Simulation summary

| crystal | space group | case | theory | defect formation enthalpy ΔH<sub>f</sub> [eV] |
|---|---|---|---|---|
| monoclinic SiGe<sub>7</sub> | #8 | neutral interstitial Ge, 32-site supercell, μ_Si at the Si-rich limit | PBE | 2.6 |